Simulation summary

monoclinic AgSbS2 (space group #15); r2SCAN; r2SCAN electronic dielectric constant 8.27
Zn3BO7P (space group #33); r2SCAN; r2SCAN electronic dielectric constant 3.18
chalcopyrite AgInSe2 (space group I-42d); r2SCAN; r2SCAN electronic dielectric constant 8.46 [expt.: electronic permittivity 7.2 (298 K)]
perovskite TaThN3; r2SCAN; r2SCAN electronic dielectric constant 16.59
Ga2Te5 (space group #87); r2SCAN; r2SCAN electronic dielectric constant 13.08
ZrTi2O6 (space group P1); r2SCAN; r2SCAN electronic dielectric constant 5.91
InZnAgSe3 (space group #8); r2SCAN; r2SCAN electronic dielectric constant 7.84
Ag3KTe2 (space group #12); r2SCAN; r2SCAN electronic dielectric constant 8.36
K2CuNbS4 (space group Fddd); r2SCAN; r2SCAN electronic dielectric constant 4.25
Cu2CdGeTe3S (space group Cm); r2SCAN; r2SCAN electronic dielectric constant 13.09
Ba2MgO3 (space group C2/c); r2SCAN; r2SCAN electronic dielectric constant 3.72
CdZnTe2 (space group I-42d); r2SCAN; r2SCAN electronic dielectric constant 7.73
LaCs3F6 (space group #12); r2SCAN; r2SCAN electronic dielectric constant 2.14
BiLaO2I2 (space group #51); r2SCAN; r2SCAN electronic dielectric constant 5.52
SnMg2Se4 (space group #62); r2SCAN; r2SCAN electronic dielectric constant 6.18
InZn3CuS5 (space group #1); r2SCAN; r2SCAN electronic dielectric constant 6.22